TaLuP₂ (P6₃/mmc) by DFT (r2SCAN) => D_calc 9.68 g/cm³, energy relative to competing phases 175 meV atom⁻¹, cohesive energy per atom 6.00 eV/atom, density of states at the Fermi energy 0.03 per eV per atom
CaGe2As2 (R-3m) by DFT (r2SCAN) => D_calc 4.94 g/cm³, cohesive energy per atom 3.59 eV/atom, density of states at the Fermi energy 0.034 per eV per atom
TlCuHfTe3 (Pnma) by r2SCAN+rVV10 => D_calc 8.24 g/cm³, energy relative to competing phases -8 meV atom⁻¹, cohesive energy per atom 4.07 eV/atom
ordered SiAs₀.₅P₀.₅ (R3m) by rev-vdW-DF2 => D_calc 3.09 g/cm³, energy relative to competing phases 25 meV atom⁻¹
NbAc₃O₇ (Cmm2) by DFT (r2SCAN) => D_calc 7.99 g/cm³, energy relative to competing phases 27 meV atom⁻¹, cohesive energy per atom 6.85 eV/atom
Al₁₂Cu₁₂Li₅ (I-43m) by DFT (r2SCAN) => D_calc 4.75 g/cm³, energy relative to competing phases 79 meV atom⁻¹, cohesive energy per atom 3.55 eV/atom, density of states at the Fermi energy 0.35 per eV per atom
Ag2PtO3 (Cm) by DFT (r2SCAN) => D_calc 9.31 g/cm³, energy relative to competing phases 21 meV atom⁻¹, cohesive energy per atom 3.68 eV/atom
monoclinic sodium antimony disulfide by r2SCAN+rVV10 => D_calc 3.67 g/cm³, energy relative to competing phases -59 meV atom⁻¹, cohesive energy per atom 3.33 eV/atom; vs expt.: NaSbS2 (β, NaCl type, high-temperature modification, Fm-3m): density = 3.6 g/cm³ (X-ray density)
RhIr2Sn3 (Pnma) by DFT (r2SCAN) => D_calc 12.16 g/cm³, energy relative to competing phases 3 meV atom⁻¹, cohesive energy per atom 5.24 eV/atom, density of states at the Fermi energy 0.37 per eV per atom
copper titanate (CuTiO₃) (Cc) by r2SCAN+U => D_calc 5.16 g/cm³, energy relative to competing phases 77 meV atom⁻¹
ordered Ba₀.₈Sr₀.₂SnO₃ (P4/mmm) by DFT (r2SCAN) => D_calc 7.00 g/cm³, energy relative to competing phases 7 meV atom⁻¹, cohesive energy per atom 5.21 eV/atom
HfIn₃O₆ (R-3) by DFT (r2SCAN) => D_calc 7.56 g/cm³, energy relative to competing phases 179 meV atom⁻¹, cohesive energy per atom 5.26 eV/atom, density of states at the Fermi energy 0.13 per eV per atom
TaCuBa₂O₆ (Fm-3m) by r2SCAN+U => D_calc 7.78 g/cm³, energy relative to competing phases 52 meV atom⁻¹
Pd₂Mn (Pnma) by DFT (r2SCAN) => D_calc 9.95 g/cm³, cohesive energy per atom 4.26 eV/atom, density of states at the Fermi energy 0.201 per eV per atom
indium monosulfide (InS) (Pnma) by r2SCAN+rVV10 => D_calc 4.70 g/cm³, energy relative to competing phases 15 meV atom⁻¹, cohesive energy per atom 3.54 eV/atom; vs expt.: InS (orthorhombic, Pnnm): density = 5.2 g/cm³ (298 K)
Ag2ZnSiTe4 (Pc) by DFT (r2SCAN) => D_calc 5.69 g/cm³, energy relative to competing phases -7 meV atom⁻¹, cohesive energy per atom 2.85 eV/atom
VGe (Pnma) by DFT (r2SCAN) => D_calc 6.45 g/cm³, cohesive energy per atom 4.40 eV/atom, density of states at the Fermi energy 0.229 per eV per atom
tetragonal AgI (P4/nmm) by r2SCAN+D4 => D_calc 6.13 g/cm³; vs expt.: AgI (phase not stated): density = 5.67 g/cm³ (298 K)
ErCoH6 (R-3m) by DFT (r2SCAN) => D_calc 6.52 g/cm³, energy relative to competing phases 66 meV atom⁻¹
barium metaniobate (BaNb₂O₆) (Amm2) by DFT (r2SCAN) => D_calc 5.38 g/cm³, energy relative to competing phases 63 meV atom⁻¹, cohesive energy per atom 6.61 eV/atom; vs expt.: BaNb2O6 (orthorhombic): density = 5.44 g/cm³ (298 K)
TcScLu₂C₄ (Immm) by DFT (r2SCAN) => D_calc 8.98 g/cm³, cohesive energy per atom 6.67 eV/atom, density of states at the Fermi energy 0.21 per eV per atom
Cs6CdIn6Sn6 (R-3) by DFT (r2SCAN) => D_calc 4.83 g/cm³, cohesive energy per atom 2.29 eV/atom
Sc₂Cs₄S₅ (P-1) by DFT (r2SCAN) => D_calc 3.20 g/cm³, energy relative to competing phases 34 meV atom⁻¹, cohesive energy per atom 4.09 eV/atom
Cu₂LaO₄ (I4₁/a) by r2SCAN+U => D_calc 6.48 g/cm³, energy relative to competing phases -20 meV atom⁻¹
MgCu2 (Fd-3m) by DFT-PBEsol => D_calc 6.03 g/cm³, density of states at the Fermi energy 0.41 per eV per atom; vs expt.: density = 5.76 g/cm³ (single crystal, 298 K)
MnGaV2O8 (P-1) by r2SCAN+U => D_calc 4.24 g/cm³, energy relative to competing phases 24 meV atom⁻¹
Pd₂₀Pm₃As₆ (Fm-3m) by DFT (r2SCAN) => D_calc 10.21 g/cm³, energy relative to competing phases 0 meV atom⁻¹, density of states at the Fermi energy 0.41 per eV per atom
FeMoO3 (R-3) by r2SCAN+U => D_calc 5.98 g/cm³
Sc₅S₄Cl₂ (R-3m) by DFT (r2SCAN) => D_calc 3.29 g/cm³, energy relative to competing phases 18 meV atom⁻¹, cohesive energy per atom 5.29 eV/atom, density of states at the Fermi energy 0.67 per eV per atom
BeSeO4 (I-4) by r2SCAN+rVV10 => D_calc 3.38 g/cm³, energy relative to competing phases -57 meV atom⁻¹, cohesive energy per atom 4.46 eV/atom
SnGe (P63mc) by hybrid DFT (HSE06) => D_calc 5.53 g/cm³, energy relative to competing phases 47 meV atom⁻¹
Ca2HBr2F (P-4m2) by r2SCAN+rVV10 => D_calc 3.68 g/cm³, energy relative to competing phases 7 meV atom⁻¹, cohesive energy per atom 4.20 eV/atom